neutral Ca atom interacting with a neutral Cd atom in vacuum, spin-polarized (unrestricted), lowest state found by scalar-relativistic Hartree-Fock (remark: unlike r2SCAN's) => excess of α over β electrons at an interatomic distance of 0.45 Å 2, excess of α over β electrons at an interatomic distance of 2.6 Å 2
an isolated pair of neutral F and Mg atoms, lowest electronic state found, spin-unrestricted by scalar-relativistic r²SCAN => excess of α over β electrons at an interatomic distance of 1.5 Å 1
neutral Fe atom interacting with a neutral Ge atom in vacuum, spin-polarized (unrestricted), lowest state found by scalar-relativistic LDA (remark: unlike r2SCAN's) => excess of α over β electrons at an interatomic distance of 1 Å 0.00, excess of α over β electrons at an interatomic distance of 1.2 Å 0.00
neutral He atom interacting with a neutral Mn atom in vacuum, spin-polarized (unrestricted), lowest state found by scalar-relativistic r²SCAN => excess of α over β electrons at an interatomic distance of 0.25 Å 3, excess of α over β electrons at an interatomic distance of 0.3 Å 3, excess of α over β electrons at an interatomic distance of 0.8 Å 3, excess of α over β electrons at an interatomic distance of 0.9 Å 3, excess of α over β electrons at an interatomic distance of 1 Å 3, excess of α over β electrons at an interatomic distance of 1.2 Å 5
neutral Cu atom interacting with a neutral Hf atom in vacuum, spin-polarized (unrestricted), lowest state found by scalar-relativistic r²SCAN => excess of α over β electrons at an interatomic distance of 0.8 Å 3, excess of α over β electrons at an interatomic distance of 0.9 Å 3, excess of α over β electrons at an interatomic distance of 1 Å 3, excess of α over β electrons at an interatomic distance of 1.1 Å 3, excess of α over β electrons at an interatomic distance of 1.2 Å 3, excess of α over β electrons at an interatomic distance of 1.3 Å 3
an isolated pair of neutral Zr and Hg atoms, lowest electronic state found, spin-unrestricted by scalar-relativistic CCSD(T) (remark: unlike r2SCAN's) => excess of α over β electrons at an interatomic distance of 1 Å 2, excess of α over β electrons at an interatomic distance of 2.6 Å 2, excess of α over β electrons at an interatomic distance of 2.8 Å 2
neutral V atom interacting with a neutral Xe atom in vacuum, spin-polarized (unrestricted), lowest state found by scalar-relativistic r²SCAN => excess of α over β electrons at an interatomic distance of 2.2 Å 5, excess of α over β electrons at an interatomic distance of 2.4 Å 5, excess of α over β electrons at an interatomic distance of 2.6 Å 5, excess of α over β electrons at an interatomic distance of 2.8 Å 5, excess of α over β electrons at an interatomic distance of 3 Å 5
an isolated pair of neutral Na and Os atoms, lowest electronic state found, spin-unrestricted by scalar-relativistic LDA (remark: unlike r2SCAN's) => excess of α over β electrons at an interatomic distance of 0.6 Å 1
neutral V atom interacting with a neutral Rh atom in vacuum, spin-polarized (unrestricted), lowest state found by scalar-relativistic MP2 (remark: less sure, as one determinant describes the pair poorly; unlike r2SCAN's) => excess of α over β electrons at an interatomic distance of 1.6 Å 0.00, excess of α over β electrons at an interatomic distance of 1.8 Å 0.00
neutral He atom interacting with a neutral Kr atom in vacuum, spin-polarized (unrestricted), lowest state found by scalar-relativistic r²SCAN => excess of α over β electrons at an interatomic distance of 0.4 Å 0.00, excess of α over β electrons at an interatomic distance of 0.45 Å 0.00, excess of α over β electrons at an interatomic distance of 0.5 Å 0.00, excess of α over β electrons at an interatomic distance of 0.6 Å 0.00, excess of α over β electrons at an interatomic distance of 0.7 Å 0.00, excess of α over β electrons at an interatomic distance of 0.8 Å 0.00
neutral W atom interacting with a neutral Pb atom in vacuum, spin-polarized (unrestricted), lowest state found by scalar-relativistic ωB97M-V (remark: unlike r2SCAN's) => excess of α over β electrons at an interatomic distance of 1.2 Å 0.00
an isolated pair of neutral Cr and Cu atoms, lowest electronic state found, spin-unrestricted by scalar-relativistic MP2 (remark: unlike r2SCAN's) => excess of α over β electrons at an interatomic distance of 0.5 Å 5, excess of α over β electrons at an interatomic distance of 1.2 Å 3
neutral He atom interacting with a neutral Sb atom in vacuum, spin-polarized (unrestricted), lowest state found by scalar-relativistic Hartree-Fock (remark: unlike r2SCAN's) => excess of α over β electrons at an interatomic distance of 1.8 Å 3
neutral Y atom interacting with a neutral Sn atom in vacuum, spin-polarized (unrestricted), lowest state found by scalar-relativistic r²SCAN (remark: spin-contaminated, so the true ground state's may differ) => excess of α over β electrons at an interatomic distance of 2.4 Å 1, excess of α over β electrons at an interatomic distance of 2.6 Å 1
an isolated pair of neutral Cd and I atoms, lowest electronic state found, spin-unrestricted by scalar-relativistic r²SCAN => excess of α over β electrons at an interatomic distance of 0.8 Å 3, excess of α over β electrons at an interatomic distance of 0.9 Å 1, excess of α over β electrons at an interatomic distance of 1 Å 1, excess of α over β electrons at an interatomic distance of 1.1 Å 1, excess of α over β electrons at an interatomic distance of 1.2 Å 1, excess of α over β electrons at an interatomic distance of 1.3 Å 1
an isolated pair of neutral P and Pt atoms, lowest electronic state found, spin-unrestricted by scalar-relativistic r²SCAN => excess of α over β electrons at an interatomic distance of 2 Å 1
neutral Al atom interacting with a neutral Hf atom in vacuum, spin-polarized (unrestricted), lowest state found by scalar-relativistic r²SCAN => excess of α over β electrons at an interatomic distance of 1.2 Å 1, excess of α over β electrons at an interatomic distance of 1.3 Å 1, excess of α over β electrons at an interatomic distance of 1.4 Å 1, excess of α over β electrons at an interatomic distance of 1.5 Å 1, excess of α over β electrons at an interatomic distance of 1.6 Å 1, excess of α over β electrons at an interatomic distance of 1.8 Å 1
neutral Te atom interacting with a neutral Hg atom in vacuum, spin-polarized (unrestricted), lowest state found by scalar-relativistic ωB97M-V (remark: unlike r2SCAN's) => excess of α over β electrons at an interatomic distance of 0.7 Å 2, excess of α over β electrons at an interatomic distance of 2.6 Å 0.00
neutral Cr atom interacting with a neutral Hf atom in vacuum, spin-polarized (unrestricted), lowest state found by scalar-relativistic r²SCAN => excess of α over β electrons at an interatomic distance of 0.3 Å 2, excess of α over β electrons at an interatomic distance of 0.35 Å 2, excess of α over β electrons at an interatomic distance of 0.4 Å 0.00, excess of α over β electrons at an interatomic distance of 0.45 Å 0.00, excess of α over β electrons at an interatomic distance of 0.5 Å 0.00, excess of α over β electrons at an interatomic distance of 0.6 Å 0.00
neutral Cu atom interacting with a neutral Sr atom in vacuum, spin-polarized (unrestricted), lowest state found by scalar-relativistic r²SCAN => excess of α over β electrons at an interatomic distance of 1.2 Å 1, excess of α over β electrons at an interatomic distance of 1.3 Å 1, excess of α over β electrons at an interatomic distance of 1.4 Å 1, excess of α over β electrons at an interatomic distance of 1.5 Å 1, excess of α over β electrons at an interatomic distance of 1.6 Å 1, excess of α over β electrons at an interatomic distance of 1.8 Å 1
neutral Ge atom interacting with a neutral Rh atom in vacuum, spin-polarized (unrestricted), lowest state found by scalar-relativistic r²SCAN => excess of α over β electrons at an interatomic distance of 0.7 Å 1, excess of α over β electrons at an interatomic distance of 0.8 Å 1, excess of α over β electrons at an interatomic distance of 0.9 Å 3, excess of α over β electrons at an interatomic distance of 1 Å 3, excess of α over β electrons at an interatomic distance of 1.1 Å 1, excess of α over β electrons at an interatomic distance of 1.2 Å 1
an isolated pair of neutral Br and Zr atoms, lowest electronic state found, spin-unrestricted by scalar-relativistic r²SCAN (remark: spin-contaminated, so the true ground state's may differ) => excess of α over β electrons at an interatomic distance of 1.5 Å 1, excess of α over β electrons at an interatomic distance of 1.6 Å 1, excess of α over β electrons at an interatomic distance of 1.8 Å 1, excess of α over β electrons at an interatomic distance of 2 Å 1, excess of α over β electrons at an interatomic distance of 2.2 Å 1
neutral Se atom interacting with a neutral Cd atom in vacuum, spin-polarized (unrestricted), lowest state found by scalar-relativistic ωB97M-V (remark: unlike r2SCAN's) => excess of α over β electrons at an interatomic distance of 0.4 Å 2
neutral Te atom interacting with a neutral Ir atom in vacuum, spin-polarized (unrestricted), lowest state found by scalar-relativistic r²SCAN (remark: spin-contaminated, so the true ground state's may differ) => excess of α over β electrons at an interatomic distance of 0.6 Å 1
neutral Ne atom interacting with a neutral Zr atom in vacuum, spin-polarized (unrestricted), lowest state found by scalar-relativistic CCSD(T) (remark: unlike r2SCAN's) => excess of α over β electrons at an interatomic distance of 2.2 Å 2, excess of α over β electrons at an interatomic distance of 2.4 Å 2, excess of α over β electrons at an interatomic distance of 2.6 Å 2, excess of α over β electrons at an interatomic distance of 2.8 Å 2
neutral Ta atom interacting with a neutral Pt atom in vacuum, spin-polarized (unrestricted), lowest state found by scalar-relativistic LDA (remark: unlike r2SCAN's) => excess of α over β electrons at an interatomic distance of 1.4 Å 1
neutral In atom interacting with a neutral Te atom in vacuum, spin-polarized (unrestricted), lowest state found by scalar-relativistic Hartree-Fock (remark: unlike r2SCAN's) => excess of α over β electrons at an interatomic distance of 0.6 Å 7
neutral C atom interacting with a neutral P atom in vacuum, spin-polarized (unrestricted), lowest state found by scalar-relativistic r²SCAN => excess of α over β electrons at an interatomic distance of 0.7 Å 1, excess of α over β electrons at an interatomic distance of 0.8 Å 1, excess of α over β electrons at an interatomic distance of 0.9 Å 1, excess of α over β electrons at an interatomic distance of 1 Å 1, excess of α over β electrons at an interatomic distance of 1.1 Å 1, excess of α over β electrons at an interatomic distance of 1.2 Å 1
neutral In atom interacting with a neutral La atom in vacuum, spin-polarized (unrestricted), lowest state found by scalar-relativistic Hartree-Fock (remark: unlike r2SCAN's) => excess of α over β electrons at an interatomic distance of 0.35 Å 2, excess of α over β electrons at an interatomic distance of 0.6 Å 6, excess of α over β electrons at an interatomic distance of 1 Å 2, excess of α over β electrons at an interatomic distance of 2.2 Å 2, excess of α over β electrons at an interatomic distance of 2.4 Å 4
an isolated pair of neutral Sr and Hg atoms, lowest electronic state found, spin-unrestricted by scalar-relativistic ωB97M-V (remark: unlike r2SCAN's) => excess of α over β electrons at an interatomic distance of 2.4 Å 0.00
neutral Kr atom interacting with a neutral Ir atom in vacuum, spin-polarized (unrestricted), lowest state found by scalar-relativistic r²SCAN => excess of α over β electrons at an interatomic distance of 0.35 Å 3, excess of α over β electrons at an interatomic distance of 0.4 Å 1, excess of α over β electrons at an interatomic distance of 0.45 Å 1, excess of α over β electrons at an interatomic distance of 0.5 Å 1, excess of α over β electrons at an interatomic distance of 0.6 Å 1, excess of α over β electrons at an interatomic distance of 0.7 Å 1
neutral N atom interacting with a neutral La atom in vacuum, spin-polarized (unrestricted), lowest state found by scalar-relativistic Hartree-Fock (remark: unlike r2SCAN's) => excess of α over β electrons at an interatomic distance of 0.8 Å 0.00